We ran HSE06 on r2SCAN+rVV10 geometries on the AbC AbC-stacked SnSSe/HfSe2 heterobilayer with SnSSe on top, ordered Se-Sn-S from the bottom (sites lettered from the bottom, anions in capitals, strained to a common lattice) (remark: not checked against measurements) and found that its valence band maximum relative to the vacuum above (at Γ) is -6.416 eV, its share of the valence band maximum on layer 1 from the bottom is 99 %, its share of the valence band maximum on layer 2 from the bottom is 1 %, its conduction band minimum relative to the vacuum above (at M) is -5.293 eV, its share of the conduction band minimum on layer 1 from the bottom is 55 % and its share of the conduction band minimum on layer 2 from the bottom is 46 %.
When the band of the antisymmetric W-F stretch of F bonded to W (mixed with the Ga-O stretch of OH bonded to Ga and In; 2 modes per cell) at the reacting site after the step O-H* + O-WF5* → (O)2WF4* + HF (earlier: WF6 binds at O-H and loses F as HF) on OH-terminated amorphous InGaZnO4 (6.9 OH nm⁻²) (1.2 nm² cell) is calculated with r2SCAN+rVV10 (remark: such values missed their lab check in r2SCAN+rVV10; one small patch, and a learned potential made the glass; the product may have lower forms), the harmonic wavenumber (intensity-weighted mean) is 554 cm-1 and the harmonic wavenumber with D in place of H is 561 cm-1.
We ran r2SCAN with semicore states on a Ga atom (bonded to 4 O at 1.85 to 1.89 Å) (the 2nd highest in coupling of 3 such) in indium gallium oxide (amorphous, 1 In per 5 Ga) (defect-free, quenched sample 7) (remark: such values missed their lab check; a learned potential made the glass) and found that its quadrupole coupling C_Q of ⁷¹Ga is 19.0 MHz.
We ran LAK on r2SCAN geometries on an In atom (bonded to 5 O; 3.54 Å from the defect) at an O vacancy holding one H (charge +1; as H on metal; the missing O was bonded to 2 In and 1 Ga; nearest metals Ga at 1.9 Å, In at 2.1 Å, In at 2.2 Å, In at 3.4 Å and In at 3.6 Å) in amorphous In-Ga oxide (In:Ga = 2:1) (remark: such values missed their lab check, which had only other elements; a learned potential made the glass) and found that its quadrupole coupling C_Q of ¹¹⁵In is -168 MHz.
We ran ωB97M-V/C-PCM//B3LYP-D4 on the aqueous cleavage of the Ge-Si bond of GeH2(OH)-SiH3 (a cluster model of SiGe) by OH⁻ with N(CH3)4⁺ (3 further explicit waters, etchant at 1 mol/L, its parts already together, associative path) (remark: this method missed its lab check) and found that its Gibbs energy of the reactant complex relative to the separated reactants (25 °C) is 1.7 kJ/mol, its Gibbs energy of the first transition state relative to the separated reactants (Ge-O forms and H transfer, 25 °C) is 28.2 kJ/mol, its Gibbs energy of the first intermediate relative to the separated reactants (adduct, 25 °C) is 24.4 kJ/mol, its Gibbs energy of the second transition state relative to the separated reactants (Ge-Si breaks, 25 °C) is 75.4 kJ/mol, its Gibbs energy of the second intermediate relative to the separated reactants (with the bond broken and a new group on the center, 25 °C) is 54.3 kJ/mol and its Gibbs energy of the third transition state relative to the separated reactants (H transfer, 25 °C) is 69.9 kJ/mol.
We ran PBEsol on r2SCAN+rVV10 geometries on perovskite SrZrO3 with 2 Ga substituting for Zr and 1 O vacancy per 8 formula units (lowest arrangement found, stress-free, space group Amm2, pseudocubic axes a ≤ b ≤ c) (remark: this method missed its lab check) and found that its optical permittivity along a is 4.58, its optical permittivity along b is 4.58 and its optical permittivity along c is 4.46.
When Mg at the Σ7 (321)[-111] symmetric tilt grain boundary in fcc Ir (substituting on the most open Ir site, one solute atom per 0.83 nm²) is calculated with DFT-r2SCAN (remark: this method missed its lab check), the segregation energy from a substitutional site in bulk Ir (negative if bound) is -0.06 eV.
We ran r2SCAN + T-matrix and Boltzmann transport on chlorine on the arsenic site (Cl_As) in cubic boron arsenide (F-43m) (charge +2, no free-carrier scattering, 1e20 defects/cm³) (remark: this method missed its lab check on dopants that give free carriers; rough, as an atom is too loosely held to be harmonic) and found that its mean phonon-defect scattering rate (1.5 THz) is 18 ns⁻¹, its mean phonon-defect scattering rate (2 THz) is 92 ns⁻¹, its mean phonon-defect scattering rate (3 THz) is 90 ns⁻¹, its mean phonon-defect scattering rate (4 THz) is 31 ns⁻¹, its mean phonon-defect scattering rate (6 THz) is 55 ns⁻¹ and its mean phonon-defect scattering rate (8 THz) is 69 ns⁻¹.